At the r²SCAN level, La₃ZrN₄ (No. 65) shows a volume-normalized absorption cross section of a small nanosphere in water (400–700 nm) of 9.9 μm²/μm³ and a volume-normalized absorption cross section of a small nanosphere in water (700–1350 nm) of 20 μm²/μm³.
At the r²SCAN level, Na₂HfSi₄O₁₁ (No. 15) shows a conduction-band density-of-states effective mass of 0.52 mₑ, an effective conduction band density of states (300 K) of 9.4e+18 cm⁻³, a splitting between the lowest and second-lowest conduction bands of 1.05 eV, a mh* of 6.3 mₑ, a valence-band density-of-states effective mass of 6.4 mₑ and a valence band effective density of states Nv at 300 K of 4e+20 cm⁻³.
According to r²SCAN, Mg4Pt5Ga (P4/mmm) has a maximum ρλ over the transport axes of 15.7 ×10⁻¹⁶ Ω m².
According to r²SCAN, CaMg2Cu4 (I4/mmm) has a mean Bader charge on calcium atoms of 1.38 e, a mean Bader charge on magnesium atoms of 1.49 e and a mean Bader charge on copper atoms of -1.09 e.